Simulation summary

[DD-PBE0 on HSE06 geometries] gallium arsenide, Pt incorporated on the Ga sublattice (Pt_Ga), charge -2, spin 1/2, about Cs symmetry, nucleus: As with 1 Pt at 2.42 Å and 3 Ga at 2.43 to 2.44 Å, 2.42 Å from the atom with the most spin (remark: the isotropic part lacks core polarization): A_iso(⁷⁵As) = 398 MHz, axial hyperfine interaction parameter b for ⁷⁵As (where A∥ = a + 2b) = 46.4 MHz